{"compound": "In2GeSiO7", "space_group": "No. 8", "system": "+1.5% biaxial strain in the (001) plane", "method": "PBE", "volume [Å³ per atom]": 13.1}
{"compound": "Hf3NiSi4", "space_group": "No. 6", "method": "PBE", "volume [Å³ per atom]": 16.4}